DFT results

In experiments on SiC (cubic, F-43m), the smallest direct gap is 6.0 eV (300 K). G0W0@HSE06 predicts that 8H-silicon carbide has a lowest direct HSE06+G0W0 bandgap of 4.43 eV and a difference between the lowest direct and fundamental band gaps (E_dir − E_g) from G₀W₀ on top of HSE06 of 1.21 eV. G0W0@HSE06 gives Bi12SnO20 (bismuth tin oxide) (I23, cubic) a lowest direct HSE06+G0W0 bandgap of 4.47 eV and a difference between the lowest direct and fundamental band gaps (E_dir − E_g) from G₀W₀ on top of HSE06 of 0.42 eV. G0W0@HSE06 predicts that HgZn2Se3 (mercury zinc selenide) (Cc, monoclinic) has a lowest direct HSE06+G0W0 bandgap of 1.77 eV and a difference between the lowest direct and fundamental band gaps (E_dir − E_g) from G₀W₀ on top of HSE06 of 0.00 eV. G0W0@HSE06 predicts that Cd3BeTe4 (cadmium beryllium telluride) (P-43m, cubic) has a lowest direct HSE06+G0W0 bandgap of 2.53 eV and a difference between the lowest direct and fundamental band gaps (E_dir − E_g) from G₀W₀ on top of HSE06 of 0.00 eV. G0W0@HSE06 gives Cd4Se3S (Pmn21) a lowest direct HSE06+G0W0 bandgap of 2.22 eV and a difference between the lowest direct and fundamental band gaps (E_dir − E_g) from G₀W₀ on top of HSE06 of 0.00 eV. G0W0@HSE06 gives In5P3S3 (Cm, monoclinic) a lowest direct HSE06+G0W0 bandgap of 2.13 eV and a difference between the lowest direct and fundamental band gaps (E_dir − E_g) from G₀W₀ on top of HSE06 of 0.00 eV. G0W0@HSE06 gives TmN (thulium nitride) (Fm-3m, cubic) (remark: 4f levels left out) a lowest direct HSE06+G0W0 bandgap of 1.94 eV and a difference between the lowest direct and fundamental band gaps (E_dir − E_g) from G₀W₀ on top of HSE06 of 0.55 eV. G0W0@HSE06 predicts that Na2Bi4O7 (C2/c) has a lowest direct HSE06+G0W0 bandgap of 4.67 eV and a difference between the lowest direct and fundamental band gaps (E_dir − E_g) from G₀W₀ on top of HSE06 of 0.00 eV.